| compound | symmetry | functional | elastic constant C11 [GPa] | elastic constant C12 [GPa] | elastic constant C13 [GPa] | elastic constant C22 [GPa] | elastic constant C23 [GPa] | elastic constant C33 [GPa] |
|---|---|---|---|---|---|---|---|---|
| CaBi7Ti6O24 | P1, No. 1 | r2SCAN | 217 | 35.7 | 70.3 | 182 | 49.1 | 110 |